Calculations on the Σ5 (310)[001] symmetric tilt grain boundary in diamond-cubic Ge with r2SCAN yield a smallest Ge-Ge interatomic spacing of 2.42 Å.